DFT results

CaScAu2Pb2 in #164 by DFT-PBEsol (remark: doubtful: it relaxed to a cell whose proportions differ from the given one's by over 8%) → DOS near EF (about ±0.2 eV) 0.556 states/eV per atom, Hill shear modulus 17.33 GPa, E_Hill 47.32 GPa, elastic tensor component C11 112.1 GPa, elastic tensor component C12 63.15 GPa, elastic tensor component C13 42.05 GPa
Mg2CdSnS4 in #160 by DFT (LDA) → calculated energy band gap 0.5 eV
VMoSi3Ge in Cm by PET-OMat-S (machine-learned potential) → heat of formation -0.4 eV/atom
Ga2Al2P3Sb in #35 by hybrid DFT (HSE06) → calculated energy band gap 1.2 eV
CdHgSTe in Cm, +3.6% shear strain between [010] and [001] by PET-OMAD-S (machine-learned potential) (remark: without LO-TO splitting) → ω_max(Γ) 273 1/cm
ZrTiSb2O in C2/m by DFT-PBEsol → atomic volume 21 Å³ per atom
Y3Ga5O4 in C2 by DFT-PBEsol (remark: without LO-TO splitting) → ω_max(Γ) 631 1/cm
CsCl-type RhIn in #221 by DFT-PBEsol → DOS near EF (about ±0.4 eV) 0.510 states/eV per atom